Calculated properties

HISS + transition-state theory with a kT/h prefactor run on interfacial Si dangling bond (C₃ back-bonds) at nitrided SiO2 on polar 4H-SiC, 0.7 Å into the 4H-SiC from interface 1, the Si face, (0001), of 4H-SiC against nitrided SiO2, total charge +1, reaction: Si-H + H in a bond of the channel → bare Si + H2 (remark: one path at one site in one model; the bonds that change differ from those named; the same calculation in HSE06 missed its lab check) finished: log10 of the ZPE-corrected forward rate constant in s⁻¹ at 125 °C = 4.8, log10 of the ZPE-corrected forward rate constant in s⁻¹ at 400 °C = 8.3, zero-point-corrected log10 of the reverse reaction rate in s⁻¹ at 125 °C = -2.0, zero-point-corrected log10 of the reverse reaction rate in s⁻¹ at 400 °C = 4.3
HISS + transition-state theory with a kT/h prefactor run on regular near-interface Si-Si bond in a nitrided-SiO2/Si(001) stack, 1.2 Å into the Si from interface 1, total charge 0, reaction: Si-Si + HF → Si-F + H-Si (remark: one path at one site in one model; not checked against measurements) finished: log10 of the ZPE-corrected forward rate constant in s⁻¹ at 125 °C = -7.8, log10 of the ZPE-corrected forward rate constant in s⁻¹ at 400 °C = 0.9, zero-point-corrected log10 of the reverse reaction rate in s⁻¹ at 125 °C = -11.3, zero-point-corrected log10 of the reverse reaction rate in s⁻¹ at 400 °C = -1.2
HSE06 + transition-state theory with a kT/h prefactor run on SiO2 on Si0.75Ge0.25(001) strained to Si, Si dangling bond (backed by two Si and one Ge, a centre of the Pb family) near the interface, 0.9 Å into the Si0.75Ge0.25 from interface 1, total charge 0, reaction: Si-H → H in one of that atom's back bonds (remark: one path at one site in one model; this method missed its lab check) finished: log10 of the ZPE-corrected forward rate constant in s⁻¹ at 125 °C = -9.4, log10 of the ZPE-corrected forward rate constant in s⁻¹ at 400 °C = 0.0
HISS + transition-state theory with a kT/h prefactor run on near-interfacial V_O in model 2 of an amorphous SiO2/InGaZnO4 bilayer, both layers amorphous, 1.8 Å into the amorphous SiO2 from interface 1, total charge +1, reaction: among the atoms of Si-H-Si, a step that breaks In-O, In-O, Zn-O, O-Si and Si-H and forms In-O, In-O, Si-Si and O-H (remark: one path at one site in one model; a more direct path may be much lower; more than one step, with one saddle converged; not checked against measurements) finished: log10 of the ZPE-corrected forward rate constant in s⁻¹ at 125 °C = -34.8, log10 of the ZPE-corrected forward rate constant in s⁻¹ at 400 °C = -15.1
r²SCAN + transition-state theory with a kT/h prefactor run on regular Si-O bond near the interface of HfO2/SiO2 on Si(001), 1.7 Å into the amorphous SiO2 from interface 1, the upper (001) face of Si against SiO2, total charge 0, reaction: among the atoms of Si-O + H2O, a step that breaks Hf-O and O-H and forms O-H and Si-O (remark: one path at one site in one model; a more direct path may be much lower; not checked against measurements) finished: log10 of the ZPE-corrected forward rate constant in s⁻¹ at 125 °C = -24.3, log10 of the ZPE-corrected forward rate constant in s⁻¹ at 400 °C = -8.9, zero-point-corrected log10 of the reverse reaction rate in s⁻¹ at 125 °C = 5.7, zero-point-corrected log10 of the reverse reaction rate in s⁻¹ at 400 °C = 8.9
r²SCAN + transition-state theory with a kT/h prefactor run on N vacancy near the interface of Si3N4 on the polar faces of GaN, 1.4 Å into the GaN from interface 1, the Ga face, (0001), of GaN against Si3N4, total charge +2, reaction: H in the N vacancy → the vacancy + H on a nearby anion (remark: one path at one site in one model; not checked against measurements) finished: log10 of the ZPE-corrected forward rate constant in s⁻¹ at 125 °C = -16.4, log10 of the ZPE-corrected forward rate constant in s⁻¹ at 400 °C = -4.2, zero-point-corrected log10 of the reverse reaction rate in s⁻¹ at 125 °C = -1.9, zero-point-corrected log10 of the reverse reaction rate in s⁻¹ at 400 °C = 4.4